Simulation summary

* AgCuPd2La2Ca2 (space group Cm, no. 8): DFT (r2SCAN) computed E_gap 0.00 eV
* FeHf2N (space group P63/mmc, no. 194): DFT (PBEsol) atomic volume 13.9 Å³/atom
* PbSrCl6 (space group R-3m, no. 166): r2SCAN+rVV10 (remark: doubtful: it includes the strain energy of another functional's geometry) formation energy -1.54 eV atom⁻¹
* CrRb3Te4 (space group I-43m, no. 217), -0.5% (001) biaxial strain: WC near-Fermi-level density of states (DOS, window half-width ≈ 0.2 eV) 0.569 states/eV per atom, spin polarization near the Fermi level 98.39 %, highest spin moment of any atom 1.888 Bohr magnetons
* CTe2 (space group Cmce): r2SCAN+D3(BJ) cell parameter a 7.017 Å, b lattice parameter 6.337 Å, lattice constant c 9.217 Å, mass per unit volume 4.331 g/cc, mean nearest-neighbour distance 1.907 Å, shortest C–X distance (X in the first shell) 1.907 Å
* SrGeF6 (space group R-3, no. 148): SevenNet-0 (machine-learned potential) elastic tensor component C44 24.60 GPa, ν (Hill average) 0.003, longitudinal wave velocity of the polycrystalline aggregate 2.848 km/s, S-wave velocity of the polycrystalline material 2.011 km/s, Debye temperature from elastic constants 250.8 K
* CCl3F3Pb (space group C2/m): rVV10 CBM effective mass 1.51 m₀
* KrF3 (space group P21/c, no. 14): r2SCAN+D3(BJ) (remark: without LO-TO splitting) highest optical phonon frequency at Γ 583 cm^-1
* Ni2TaAl (space group P4/mmm, no. 123): hybrid DFT (HSE06) (remark: doubtful) average Fermi velocity 5.935 10⁵ m/s
* ordered Ca2IrCoAl0.5Ga0.5 (space group C2, no. 5): DFT (r2SCAN) near-Fermi-level density of states (DOS, window half-width ≈ 0.2 eV) 0.481 states/eV per atom, spin polarization near the Fermi level 2.23 %, highest spin moment of any atom 1.407 Bohr magnetons
* Co2Fe3Mn2 (space group Cm, no. 8), strained +1.8% in shear between [010] and [001]: DFT (PBEsol) mean nearest-neighbour distance 2.386 Å, shortest Fe–X distance (X in the first shell) 2.383 Å, longest Fe–X distance (X = first-shell neighbor) 2.424 Å
* NbTi3N (space group Pm-3m, no. 221): DFT (r2SCAN) near-Fermi-level density of states (DOS, window half-width ≈ 0.2 eV) 0.540 states/eV per atom, Hill shear modulus 86.74 GPa, Young's modulus (Voigt–Reuss–Hill average) 224.3 GPa, elastic tensor component C11 263.6 GPa, elastic tensor component C12 139.2 GPa, elastic tensor component C44 108.4 GPa
* AlGaMgSe2STe (space group P1, no. 1): PET-MAD-S 1.6 (machine-learned potential) formation energy -0.99 eV atom⁻¹
* Mo2C (space group I4/mcm, no. 140): SG4 atomic volume 11.5 Å³/atom
* ZnHg4Se2Te3 (space group I-4m2): B3LYP computed Eg (direct) 0.275 eV
* In5AlP3Sb3 (space group P3m1): optPBE-vdW (remark: without LO-TO splitting) highest optical phonon frequency at Γ 399 cm^-1